formula & case & theory & remark & result \\
\hline
SiMe3(NMe2) adsorbed on fluorinated α-Al2O3(0001), with 15.3 bridging F per nm² & molecular adsorbate, areal density 0.73 nm⁻² & ωB97M-V//r²SCAN+rVV10 & not checked against measurements & adsorption energy (negative if bound) -0.54 eV \\
Hf(MeCp)2Me(OMe) adsorbed on amorphous SiO2 with 4.1 Si-CH3 per nm² & molecular adsorbate, areal density 0.69 nm⁻² & r²SCAN+rVV10 & not checked against measurements; one small patch, and a learned potential made the glass & adsorption energy (negative if bound) -0.73 eV \\
dicobalt hexacarbonyl tert-butylacetylene adsorbed on chlorinated monoclinic HfO2(-111), with 2.3 terminal Cl and 6.9 bridging Cl per nm² & molecular adsorbate, areal density 0.76 nm⁻² & HSE06-D3//r²SCAN+rVV10 & not checked against measurements & adsorption energy (negative if bound) -0.97 eV \\
adsorbed F atom on Si(100)-2×1 with each dimer capped by one OH and one H and all OH groups along one side of the row & θ = 0.85 nm⁻² & ωB97M-V//r²SCAN+rVV10 & not checked against measurements; a bond of the surface opens & adsorption energy (negative if bound) -3.91 eV; E$_{ads}$ (vs. ½ F$_2$) -3.09 eV \\
C$_6$H$_6$ on Ru(10$\bar{1}$5) & - & r²SCAN+rVV10//rev-vdW-DF2 & the same calculation in rev-vdW-DF2 missed its lab check & adsorption energy E$_{ads}$ (negative = bound) -2.88 eV; formation energy w.r.t. CH$_4$(g) + H$_2$(g) 4.39 eV \\
Hf(OMe)4 adsorbed on Mo(110), with half a layer of O in threefold hollows (2×1) & molecular adsorbate, areal density 0.89 nm⁻² & r²SCAN+rVV10 & not checked against measurements; counts from the monomer, though the vapour can be largely dimers & adsorption energy (negative if bound) -2.85 eV \\
CF$_4$(ads) on β-Si$_3$N$_4$(0001), surface termination 6.0 NH$_2$/nm² + 6.0 NH/nm² & molecular adsorbate, areal density 0.67 nm⁻² & r²SCAN+rVV10 & not checked against measurements & adsorption energy (negative if bound) -0.22 eV \\
Co(iPr-amd)2 adsorbed on Co/Si-terminated CoSi2(110) & iPr-amd: N,N'-diisopropylacetamidinate & rev-vdW-DF2 & this method missed its lab check & adsorption energy E$_{ads}$ (negative = bound) -2.75 eV; E$_f$ (vs. Co(s), CH$_4$(g), NH$_3$(g), H$_2$(g)) 12.51 eV \\